compound  system  method  remark  result
perovskite CaTiO3 with 1 In for Ti and 1 F for O in 8 formula units  lowest arrangement found, stress-free, space group P1, pseudocubic axes a ≤ b ≤ c  DFT-LDA  not checked against measurements; functionals disagree on how polar it is; includes local shifts around the defects  mean polar off-centring of titanium along the a axis 0.025 Å; average polar displacement of Ti along b 0.018 Å; mean polar off-centring of titanium along the c axis 0.023 Å
perovskite CaTiO3 with 2 Na for Ca and 2 Nb for Ti in 8 formula units  one quasi-random cell, stress-free, space group P1, pseudocubic axes a ≤ b ≤ c  DFT-LDA  not checked against measurements; the perovskite cell's tilts and polarity may come from its cation order; includes local shifts around the defects  mean polar off-centring of titanium along the a axis 0.003 Å; average polar displacement of Ti along b 0.025 Å; mean polar off-centring of titanium along the c axis 0.087 Å
perovskite BaTiO3 with 1 La for Ba and 1 Na for Ba in 8 formula units  lowest arrangement found, stress-free, space group Cm, pseudocubic axes a ≤ b ≤ c  r2SCAN+rVV10  not checked against measurements; includes local shifts around the defects  mean polar off-centring of titanium along the a axis 0.067 Å; average polar displacement of Ti along b 0.100 Å; mean polar off-centring of titanium along the c axis 0.100 Å
anatase-phase TiO2 in which 1 Y and 1 Sb replace Ti atoms in a cell of 16 formula units  lowest-energy configuration found, zero stress, space group C2, axes of the ideal anatase cell with a ≤ b  r2SCAN+rVV10  not checked against measurements; includes local shifts around the defects  mean polar off-centring of titanium along the a axis 0.007 Å; average polar displacement of Ti along b 0.007 Å; mean polar off-centring of titanium along the c axis 0.000 Å
(Zn, Sb) co-doped rutile TiO2 with 1 Zn and 2 Sb on Ti sites in 16 formula units  lowest-energy arrangement identified, zero stress, space group P1, ideal rutile cell setting with a ≤ b  r2SCAN+rVV10  not checked against measurements; the rutile cell can't hold a distortion that may lower it; functionals disagree on whether it's polar; its symmetry isn't settled; undoped rutile TiO2 comes out much too soft; includes local shifts around the defects  mean polar off-centring of titanium along the a axis 0.026 Å; average polar displacement of Ti along b 0.013 Å; mean polar off-centring of titanium along the c axis 0.002 Å
(Sr, Zr) co-substituted perovskite BaTiO3 (2 Sr on Ba sites and 2 Zr on Ti sites per 8 formula units)  Cm structure, one quasi-random supercell, no external stress, pseudo-cubic axes a, b, c from shortest to longest  DFT-LDA  not checked against measurements; its symmetry isn't settled; includes local shifts around the defects  mean polar off-centring of titanium along the a axis 0.053 Å; average polar displacement of Ti along b 0.053 Å; mean polar off-centring of titanium along the c axis 0.161 Å
anatase TiO2 with 1 Mg for Ti and 1 W for Ti in 16 formula units  lowest arrangement found, stress-free, space group Pmm2, the ideal anatase cell's axes a ≤ b  r2SCAN+rVV10  not checked against measurements; includes local shifts around the defects  mean polar off-centring of titanium along the a axis 0.000 Å; average polar displacement of Ti along b 0.000 Å; mean polar off-centring of titanium along the c axis 0.008 Å; P_ionic from formal oxidation states 1.9 μC/cm²
(Zn, Ta) co-doped rutile TiO2 with 1 Zn and 2 Ta on Ti sites in 16 formula units  lowest-energy configuration found, relaxed to zero stress, space group Cm, parent rutile axes with a ≤ b  DFT-LDA  not checked against measurements; the rutile cell can't hold a distortion that may lower it; functionals disagree on how polar it is; undoped rutile TiO2 comes out much too soft; includes local shifts around the defects  mean polar off-centring of titanium along the a axis 0.009 Å; average polar displacement of Ti along b 0.009 Å; mean polar off-centring of titanium along the c axis 0.004 Å
(110) superlattice composed of the perovskites BaTiO3 and BaZrO3  2 and 2 cation planes in turn, stress-free, space group Pma2, pseudocubic axes a ≤ b  DFT-LDA  not checked against measurements  mean polar off-centring of titanium along the a axis 0.000 Å; average polar displacement of Ti along b 0.000 Å; mean polar off-centring of titanium along the c axis 0.179 Å
rutile TiO2  (101) film clamped to the lattice of SnO2, space group P1, the ideal rutile cell's axes  r2SCAN+rVV10  not checked against measurements; functionals disagree on how polar it is; undoped rutile TiO2 comes out much too soft  mean polar off-centring of titanium along the a axis 0.005 Å; average polar displacement of Ti along b 0.001 Å; mean polar off-centring of titanium along the c axis 0.003 Å